Simulation summary

formula, symmetry, method, remark, result
orthorhombic LuYCl₆, Amm2, HSE06 hybrid DFT, -, "calculated smallest direct band-gap energy Eg,dir 4.98 eV"
tetragonal TbO(OH), P-42₁m, HSE06 hybrid DFT, 4f levels left out, calculated energy gap 6.68 eV
NaSrCo2F7, Imma, r2SCAN meta-GGA, -, mean atomic volume 13.3 Å^3/atom
trigonal Bi₂CdO₆, P-31m, HSE06 hybrid DFT, -, calculated energy gap 1.35 eV